Computed values

crystal	symmetry	method	threshold energy for direct absorption of 1 per micrometer [eV]	calculated excess of the optical onset over the energy gap [eV]	threshold energy for direct absorption of 10 per micrometer [eV]	α at 589 nm (direct transitions only) [per μm]	maximum theoretical PV efficiency for a 0.5-micrometer-thick absorber (direct absorption only) [%]
As2O13V4	P1, No. 1	r2SCAN shifted to the HSE06 gap	2.83	0.02	3.08	0.00	6.6
BSe	Fmm2, No. 42	r2SCAN+rVV10 shifted to the HSE06 gap	4.00	1.29	4.31	0.00	0.0
BaGe3O10Y2	P2_1/m, No. 11	r2SCAN shifted to the HSE06 gap	5.69	0.18	6.63	0.00	0.0
AtClEu	Pnma, No. 62	r2SCAN+rVV10 shifted to the HSE06 gap	3.39	0.20	4.09	0.00	1.8
Cd2IKO6	R3, No. 146	r2SCAN shifted to the HSE06 gap	3.78	0.85	4.37	0.00	0.8
C20H40N4P2	P-1	r2SCAN+rVV10 shifted to the HSE06 gap	3.79	0.01	3.84	0.00	0.3
FeO8P2Rb3	C2/m, No. 12	r2SCAN+U shifted to the HSE06 gap	3.54	0.09	3.71	0.00	1.2
BiCl6CsNa2	R3, No. 146	r2SCAN+rVV10 shifted to the HSE06 gap	5.18	0.16	5.18	0.00	0.0
BaSnI4	C2/m	r2SCAN+rVV10 shifted to the HSE06 gap	3.02	0.27	3.58	0.00	3.9
NaScSiS4	P21/m	r2SCAN shifted to the HSE06 gap	3.23	0.28	3.94	0.00	2.7
F4H7N	R3c, No. 161	r2SCAN+rVV10 shifted to the HSE06 gap	9.99	0.15	10.56	0.00	0.0
CdO14P4V2	P-1, No. 2	r2SCAN+U shifted to the HSE06 gap	3.17	0.12	5.23	0.00	1.9
C12H4F4I2N2	P-1, No. 2	r2SCAN+rVV10 shifted to the HSE06 gap	3.30	0.09	4.59	0.00	2.0
Cs3CeY2S6	C2/m	r2SCAN+rVV10 shifted to the HSE06 gap	3.21	0.43	5.27	0.00	3.2
B2O6SrTh	R-3, No. 148	r2SCAN shifted to the HSE06 gap	6.67	0.29	7.23	0.00	0.0
Cl13LiMo6	P-1, No. 2	r2SCAN+U shifted to the HSE06 gap	3.65	0.02	3.71	0.00	0.7
MnMoF5	C2/c	r2SCAN+U shifted to the HSE06 gap	4.63	1.06	5.67	0.00	0.0
WO(Se2O5)(SeO3)	Cc	r2SCAN+rVV10 shifted to the HSE06 gap	3.73	0.16	4.23	0.00	0.4
Br4ORbU	C2/m, No. 12	r2SCAN+rVV10 shifted to the HSE06 gap	4.00	0.82	4.08	0.00	0.2
C26H31NO4	P1	r2SCAN+rVV10 shifted to the HSE06 gap	4.54	0.02	5.04	0.00	0.0
C27H29NO6S	P1, No. 1	r2SCAN+rVV10 shifted to the HSE06 gap	4.42	0.02	5.61	0.00	0.0
NaInS2	R-3m	r2SCAN shifted to the HSE06 gap	3.44	0.64	4.10	0.00	1.6
O8PtS2Sr	C2/m, No. 12	r2SCAN shifted to the HSE06 gap	4.69	0.86	5.97	0.00	0.0
C10H10K2O8S2	P2_1/c, No. 14	r2SCAN+rVV10 shifted to the HSE06 gap	3.63	0.00	3.94	0.00	0.8